DFT results

When LaTa2Ge2 (No. 139) is calculated with r2SCAN+rVV10, the magnetization M is 0.00 Bohr magnetons per atom.